Computed values

r2SCAN and r2SCAN+rVV10 run on SrTeSe2 (space group Pmn21) finished: high-frequency relative permittivity = 9.81, ionic contribution to the dielectric constant = 8.16, RI = 3.13, birefringence = 1.360, normal-incidence reflectivity from ε_∞ = 0.266, electronic part of the polarisability (α_el) = 22.4 Å³ per formula unit
DFT (r2SCAN) run on MgZnS2 (space group No. 122) finished: high-frequency relative permittivity = 4.50, ionic contribution to the dielectric constant = 2.84, RI = 2.12, birefringence = 0.016, normal-incidence reflectivity from ε_∞ = 0.129, electronic part of the polarisability (α_el) = 10.9 Å³ per formula unit
DFT (r2SCAN) run on SrAg2V4O12 (space group No. 125) finished: high-frequency relative permittivity = 4.49, ionic contribution to the dielectric constant = 4.25, RI = 2.12, birefringence = 0.014, normal-incidence reflectivity from ε_∞ = 0.129, electronic part of the polarisability (α_el) = 35.5 Å³ per formula unit
DFT (r2SCAN) run on ZrTi2Pt4Sb4 (space group No. 121) finished: high-frequency relative permittivity = 17.3, ionic contribution to the dielectric constant = 3.50, RI = 4.16, birefringence = 0.088, normal-incidence reflectivity from ε_∞ = 0.375, electronic part of the polarisability (α_el) = 48.8 Å³ per formula unit